Calculated properties

* Nb3Co4Ga2 (P-3m1): DFT-r2SCAN states at the Fermi level 0.41 per eV per atom
* La2Al3 (Cmce): DFT-r2SCAN states at the Fermi level 0.69 per eV per atom
* Rh2SnBi (P21/c): DFT-r2SCAN states at the Fermi level 0.22 per eV per atom
* Ca2Pd4AuAs3 (P-4m2): DFT-r2SCAN states at the Fermi level 0.59 per eV per atom
* CoGa2Al6 (P-62m): DFT-r2SCAN states at the Fermi level 0.26 per eV per atom
* TaNiP (P21/m): DFT-r2SCAN states at the Fermi level 0.50 per eV per atom
* Pd3Au4Al4 (Immm): DFT-r2SCAN states at the Fermi level 0.25 per eV per atom
* Ti2Ni9As (P4/mmm): DFT-r2SCAN states at the Fermi level 0.35 per eV per atom
* Ti4CrTc5 (P4/mmm): DFT-r2SCAN states at the Fermi level 0.76 per eV per atom
* La2MgBi (P4/mmm): r2SCAN+rVV10 states at the Fermi level 0.22 per eV per atom
* Mn3SiN (Cmcm): DFT-r2SCAN states at the Fermi level 0.47 per eV per atom
* YRhAgIn (F-43m): DFT-r2SCAN states at the Fermi level 0.56 per eV per atom
* Zr3Nb2Sn3 (P63/mcm): DFT-r2SCAN states at the Fermi level 0.66 per eV per atom
* Ba3Zn2Sb4 (C2/m): r2SCAN+rVV10 states at the Fermi level 0.29 per eV per atom
* V6GaSi (Pm-3): DFT-r2SCAN states at the Fermi level 1.01 per eV per atom
* Rb3NpSn2Te6 (C2/m): r2SCAN+rVV10 states at the Fermi level 0.34 per eV per atom